DFT results

Mg15Ti16RuO48 [R3] by r²SCAN -> energy of formation -3.15 eV/atom